Simulation summary

Q: What does r2SCAN give for an In atom (bonded to 6 O; 2.60 Å from the defect) at interstitial H (charge +1; as a hydroxyl; nearest metals Zn at 2.3 Å, Zn at 2.3 Å, Zn at 2.5 Å, In at 2.6 Å and Ga at 2.9 Å) in InGaZnO₄ in the amorphous state (remark: not checked against measurements; a learned potential made the glass; without the cell's charged background, about 0.2 eV higher per unit of positive charge; with the core hole its sign may differ)?
A: The initial-state In 1s core-level binding energy shift relative to the In average in the defect-free film is -0.12 eV and the initial-state indium 1s core-electron binding energy minus that of the same atom without the defect is 0.24 eV.